DFT results

When the reaction Ir(C2H4)2(Cp)* → Ir(cyclo[CCHCHCHCH])(C2H4)2* + H* on Si-terminated IrSi(011) (axes b < a < c) is calculated with rev-vdW-DF2 (remark: this method missed its lab check; an adsorbed state has a lower form, perhaps behind a barrier), the reaction barrier measured from the adsorbed reactant is 0.56 eV.
We ran r²SCAN+rVV10//rev-vdW-DF2 on the reaction Al(CH3CH(CH2)CH3)I* → AlI* + CH3CH(CH2)CH3* on Al-terminated Al3Ti(110) (remark: the same calculation in rev-vdW-DF2 missed its lab check; the top lies below the separated reactants or products) and found that its reaction barrier measured from the adsorbed reactant is 0.51 eV.
When the reaction Ru(CH2CHCH2)2(cod)* → Ru(CH2CHCH2)(CH2CCH2)(cod)* + H* on Ru(0001) (cod: 1,5-cyclooctadiene) is calculated with RPBE//rev-vdW-DF2 (remark: it probably has a faster way to split; the reactant is unbound in this method, so this means little), the reaction barrier measured from the adsorbed reactant is 1.12 eV.
When the reaction Mo(CO)6* → Mo(CO)5* + CO* on Mo(110) precovered with 4.6 CO per nm² (1.75 nm² cell) is calculated with RPBE//rev-vdW-DF2 (remark: the barrier may be too high, as the path starts above the reactants' lowest state), the reaction barrier measured from the adsorbed reactant is 0.34 eV, the transition-state energy referenced to the vapour-phase reactant is -1.61 eV and the ΔETS relative to the clean surface (gas-phase reference for both) is 0.53 eV.
We ran optB88-vdW//rev-vdW-DF2 on decomposition of adsorbed CCCCC to adsorbed CCCC and adsorbed atomic carbon on Al-terminated Al₃Ta(110) (remark: the same calculation in rev-vdW-DF2 missed its lab check) and found that its reaction barrier measured from the adsorbed reactant is 1.23 eV.
We ran RPBE//rev-vdW-DF2 on the reaction Sc(CH3NC(CH3)NCH2)(Me-amd)2* → Sc(Me-amd)2* + CH3NC(CH3)NCH2* on Sc/Si-terminated ScSi(010) (axes c < a < b) (Me-amd: N,N'-dimethylacetamidinate) (remark: the program warned about an electronic state) and found that its reaction barrier measured from the adsorbed reactant is 0.88 eV.
When the surface dissociation step SiHCH₃* + * → SiCH₃* + H* on Co/Si-terminated CoSi(100) is calculated with r²SCAN+rVV10//rev-vdW-DF2 (remark: the same calculation in rev-vdW-DF2 missed its lab check; the slab's lower magnetic state isn't used; the top lies below the separated reactants or products), the reaction barrier measured from the adsorbed reactant is 0.25 eV.
When Ta(cyclo[CCHCHCHCH])* → Ta* + cyclo[CCHCHCHCH]* on Si-terminated TaSi₂(101̄2) is calculated with RPBE//rev-vdW-DF2, the reaction barrier measured from the adsorbed reactant is 3.11 eV.
We ran r²SCAN+rVV10//rev-vdW-DF2 on AlHI_ad → AlH_ad + I_ad on Al-terminated γ-TiAl (110) (remark: the same calculation in rev-vdW-DF2 missed its lab check; the slab's lower magnetic state isn't used) and found that its reaction barrier measured from the adsorbed reactant is 0.20 eV.
When the reaction Ti(N(CH3)2)2Cp(NH)* → Ti(N(CH3)2)Cp(NH)* + N(CH3)2* on N/Ti-terminated TiN(100) is calculated with r²SCAN+rVV10//rev-vdW-DF2 (remark: the same calculation in rev-vdW-DF2 missed its lab check), the reaction barrier measured from the adsorbed reactant is 0.58 eV.
When the reaction Ta(NH3)I* → Ta(NH3)* + I* on N-terminated ε-TaN(10-11) is calculated with r²SCAN+rVV10//rev-vdW-DF2 (remark: the same calculation in rev-vdW-DF2 missed its lab check), the reaction barrier measured from the adsorbed reactant is 0.23 eV.
We ran rev-vdW-DF2 on H loss from cyclo[CH(O)CHCHCHCHCHCHCH]* to the surface, giving cyclo[C(O)CHCHCHCHCHCHCH]* + H*, on Cu(111) (remark: this method missed its lab check) and found that its reaction barrier measured from the adsorbed reactant is 0.67 eV.